First-principles data

We ran DFT-HSE06 on Br5 Cs2 In1 in #107 and found that its calculated energy band gap is 3.9 eV. When As2 O1 Ti6 in #12 is calculated with DFT-HSE06, the calculated energy band gap is 0.0 eV.